According to DFT-HSE06, SnPo (R3m) (remark: without spin-orbit coupling) has a calculated band gap of 0.2 eV.
According to DFT-HSE06, Cs1 Ir4 O24 Rb3 Ta4 (P312) has a calculated band gap of 2.0 eV.
At the DFT-r2SCAN level, Mn3ScO6 (P-1) shows a calculated band gap of 0.4 eV.
At the DFT-HSE06 level, double perovskite Ca2MgIrO6 shows a calculated band gap of 1.6 eV.
According to DFT-r2SCAN, LaNi5Ge2 (Immm) has a calculated band gap of 0.0 eV.
According to DFT-HSE06, Be1 Ga2 O4 (P21/m) has a calculated band gap of 4.7 eV.
According to DFT-r2SCAN, iron mononitride (Fm-3m) has a calculated band gap of 0.0 eV.
At the DFT-HSE06 level, C1 Mg1 N3 Sc1 (R3m) shows a calculated band gap of 3.9 eV.
At the DFT-r2SCAN level, Cd2 Hg1 Zr1 (P4/mmm) shows a calculated band gap of 0.0 eV.
According to DFT-HSE06, ZrSn3O8 (P2/c) has a calculated band gap of 3.9 eV.
According to DD-RSH-CAM with spin-orbit coupling, Al3 La1 O8 Pb2 (Pn-3m) has a calculated band gap of 4.8 eV.
According to TASK, C5 Mg1 Si5 (P3m1) has a calculated band gap of 1.9 eV.
According to r2SCAN+U, NiMnO2F2 (P2/c) has a calculated band gap of 2.3 eV.
According to DFT-r2SCAN, C1 N4 Nb1 Ti4 (R3m) has a calculated band gap of 0.0 eV.
At the DFT-r2SCAN level, PdVB5P6O26 (P2) shows a calculated band gap of 0.9 eV.
At the DFT-PBEsol level, Rb4Bi3SbF16 (P1) shows a calculated band gap of 4.2 eV.
At the DFT-HSE06 level, ordered Sc0.25Al0.75N (P3m1) shows a calculated band gap of 4.6 eV.
According to DFT-HSE06, B5 Ge1 Si1 (C2) has a calculated band gap of 2.0 eV.
According to DFT-HSE06, Al1 Fe1 H6 Na1 (P312) has a calculated band gap of 3.5 eV.
According to r2SCANh, Li5 Nb5 O18 W1 (P3) has a calculated band gap of 4.4 eV.
At the DFT-HSE06 level, Ga13 Te20 Tl1 (R3) shows a calculated band gap of 1.2 eV.
According to DD-r2SCANH, Al1 Mn1 Si1 (P4/mmm) has a calculated band gap of 0.6 eV.
According to TASK, Ag1 La1 O1 Te1 (P4/nmm) has a calculated band gap of 2.6 eV.
At the DFT-r2SCAN level, Co3 Ni1 Si4 (R3) shows a calculated band gap of 0.0 eV.